bare Ru(0001) versus methylated amorphous SiO2 (a model of SiOCH), with 2.8 Si-CH3 and 1.4 OH per nm², initial uptake of bis(2,4-dimethylpentadienyl)ruthenium after the inhibitor acetic acid (100 Pa; a full layer wherever it stays), precursor at 10 Pa | transition-state theory on rev-vdW-DF2//r²SCAN+rVV10 (no better than guessing on published processes) (remark: this method missed its lab check on sticking probabilities; first steps on ideal surfaces, not a film's selectivity; one patch of a glass that a learned potential made; the slab may have a lower form; this approach missed its lab check on selectivity; uptake on Ru(0001) is rough; uptake on SiOCH is rough) | log10 of the uptake rate ratio of Ru(0001) to SiOCH at 150 °C: -24.9 | log10 of the uptake rate ratio of Ru(0001) to SiOCH at 250 °C: -20.6 | log10 of the uptake rate ratio of Ru(0001) to SiOCH at 350 °C: -17.6